First-principles data

Crystal; Space group; Case; Method; Result; measured
Li₃Y₄Mg₂₉; #156; -; r2SCAN; theoretical band gap 0.00 eV; -
NbS₂ (niobium disulfide); #190; -; r²SCAN+rVV10; "barrier to sliding 0.20 meV/Å²; barrier to sliding, at the harder gap if there are two 0.20 meV/Å²"; -
Bi₂Sb₂F₁₅; #1; -; HSEsol; volume 16.5 Å³/atom; -
Na2Ca2(SO4)3; I213; -; PBEsol; "density 2.72 g/cm³; energy above competing phases 50 meV/atom"; -
SrCoAl4; P6/mmm; -; r2SCAN; magnetic moment 0.00 μB/atom; -
Hf₂TiAu₂B₄; #71; -; r2SCAN; bulk modulus 215 GPa; -
Au₄In₇Bi; #215; -; r2SCAN; formation energy -0.26 eV/atom; -
MgZn₃Te₄; #121; (110)-oriented surface; r2SCAN; surface energy 0.33 J/m2; -
Ta5W17GeSb; I4/mmm; -; r2SCAN; "density 17.34 g/cm³; energy above competing phases 61 meV/atom; cohesive energy 7.62 eV/atom; states at Fermi level 0.36 per eV per atom"; -
Si₂S₃Cl₂; #12; -; optB86b-vdW; volume 26.6 Å³/atom; -
Co₂ScO₂(BO₃); #55; (111)-oriented surface; r2SCAN; surface energy 1.21 J/m2; -
Ag₂HgGeTe₃Se; #8; -; r²SCAN+rVV10; formation energy -0.12 eV/atom; -
Mg2RhV3O8; R-3m; -; r2SCAN; formation energy -2.44 eV/atom; -
MnRu₂Ga₃; #5; -; r2SCAN; bulk modulus 172 GPa; -
SrBi₂O₄; #12; -; HSE06; "theoretical least direct gap 4.11 eV; density 6.70 g/cm³; energy above competing phases -31 meV/atom"; density = 7.392 g/cm³ (from XRD lattice parameters)
wurtzite silicon carbide; -; against: water; G₀W₀@r²SCAN; theoretical band gap by G0W0 3.51 eV; band gap = 3.3 eV (2H, indirect)
ScNi4Sb2; P42/mnm; -; PBEsol; "shear modulus 46 GPa; Young's modulus 125 GPa"; -
Hf2O3S; P4/nmm; -; r²SCAN+rVV10; "density 10.04 g/cm³; energy above competing phases 51 meV/atom; cohesive energy 7.47 eV/atom"; -
Pt₂Cu₃Sn₄Sb₂; #164; -; r2SCAN; volume 20.3 Å³/atom; -
Ag2Te2Se; R-3m; -; r²SCAN+rVV10; bulk modulus 61 GPa; -
AgZnF₄; #7; -; r2SCAN; "largest atomic moment 0.51 μB; magnetisation 0.00 T; lead of parallel spins over the best other order -28 meV per magnetic atom"; -
Pr₁₂N₇F₂; #12; (001)-oriented surface; the study of adsorption in BEEF-vdW (on RPBE's structures); spread of the adsorption energy of N over BEEF-vdW's ensemble 0.35 eV; -
CuIn2Sn2; P4bm; -; r2SCAN; "density 7.50 g/cm³; energy above competing phases 83 meV/atom; cohesive energy 3.01 eV/atom; states at Fermi level 0.46 per eV per atom"; -
Ba₂Sr₂BiNi₈V₇O₃₂; #1; (1̄11)-oriented surface; r²SCAN+U; surface energy 0.84 J/m2; -